Calculated properties

Calculations on VNiSi (F-43m) with DFT-PBEsol yield a magnetic moment of 0.29 μB per atom. Calculations on a nanosheet of FeNiO4 with DFT-PBE yield a magnetic moment of 0.33 μB per atom. With TPSS, we obtain for B20 manganese monosilicide (+1% isotropic strain within the (001) plane) a magnetic moment of 0.50 μB per atom. When unstrained MnSi (P213) is measured, the saturation moment per atom is 0.2 μB (magnetization measurement). Calculations on cubic elpasolite Rb2KVF6 (uniaxially strained by -3.6% along [111], zero transverse strain) with DFT-PBEsol yield a magnetic moment of 0.20 μB per atom. With revPBE, we obtain for Mn2SeTe (P-6m2, #187) (+1% isotropic strain within the (11-20) plane) a magnetic moment of 0.00 μB per atom. Calculations on Co2Ni2Cu (R3m, #160) with DFT (r2SCAN) yield a magnetic moment of 0.98 μB per atom. With rev-vdW-DF2, we obtain for Mn2Sb2O5 (P-3m1, #164) (4.5 GPa) a magnetic moment of 1.11 μB per atom. With vdW-DF2, we obtain for FeNiB2 (Amm2, #38) a magnetic moment of 0.29 μB per atom. Calculations on MnCoS (F-43m) (at 3 GPa) with DFT-PBEsol yield a magnetic moment of 1.33 μB per atom. Calculations on Co4Al3Fe (P4/mmm, #123) (P4/mmm-type order, 33% pairs of dissimilar atoms) with DFT (LDA) yield a magnetic moment of 0.66 μB per atom. With DFT-PBE, we obtain for Cu2SeSO8 (Amm2, #38) (-2% isotropic strain within the (001) plane) a magnetic moment of 0.17 μB per atom. Calculations on MnFeCo2 (P2/m, #10) with DFT-PBE yield a magnetic moment of 2.16 μB per atom.